Simulation summary

4H-SiC, C-on-Si antisite adjacent to interstitial H (C_Si–Hᵢ), at the k site of Si, total magnetic moment 1 μ_B for q = 0 and 0 μ_B for q = -1
functional: HSE
remark: such energies were too low in their lab check
classical (Franck-Condon) emission energy for radiative electron capture at charge 0: 0.09 eV
optical ionization energy (vertical) for electron detrapping from charge -1: 1.36 eV
vertical transition energy for radiative hole capture, initial charge state -1: 1.78 eV
vertical optical ionization energy, hole to the valence band, initial charge state 0: 3.05 eV

monoclinic HfO₂, C substitutional on O (C_O), O site type: 4 × Hf at mean 2.20 Å, spin polarization 1 μB at q = +1 and 0 μB at q = 0, metastable minimum used for q = +1
functional: HISS
remark: one charge is never the lowest (negative U); such values missed their lab check
classical (Franck-Condon) emission energy for radiative electron capture at charge +1: 1.83 eV
optical ionization energy (vertical) for electron detrapping from charge 0: 4.40 eV

wurtzite GaN [P6₃mc, hexagonal], In substitutional on Ga adjacent to a N vacancy (In_Ga–V_N), total magnetic moment 0 μB for q = +3 and 1 μB for q = +2
functional: HSE
remark: such energies were too low in their lab check
classical (Franck-Condon) emission energy for radiative electron capture at charge +3: 2.24 eV
vertical optical ionization energy, hole to the valence band, initial charge state +3: 0.97 eV

diamond cubic Si [Fd3̄m, cubic], Se substitutional adjacent to interstitial O (Se_Si–Oᵢ), total magnetic moment 0 μB for q = +2 and 1 μB for q = +1
functional: r²SCAN
remark: such energies were too low in their lab check
classical (Franck-Condon) emission energy for radiative electron capture at charge +2: 0.47 eV
optical ionization energy (vertical) for electron detrapping from charge +1: 0.55 eV
vertical transition energy for radiative hole capture, initial charge state +1: 0.23 eV
vertical optical ionization energy, hole to the valence band, initial charge state +2: 0.31 eV